[PBEsol] MnFe2Ni9 (P4/mmm), (110)-plane biaxial strain: +3%, cell clamped out of plane: net magnetization = 1.22 Bohr magnetons per atom
[r2SCAN] RbLuO2 (R-3m): hole eff. mass (directional harmonic avg.) = 1.017 m₀
[MACE-MPA-0 (machine-learned potential)] Ba2ZrRuO6 (Fm-3m): softest optical mode frequency at q = 0 (negative if unstable) = 109.2 cm⁻¹
[PBEsol] TeSe5 (P1), -1% [001] uniaxial strain (remark: doubtful): total (electronic + ionic) dielectric constant = 39.6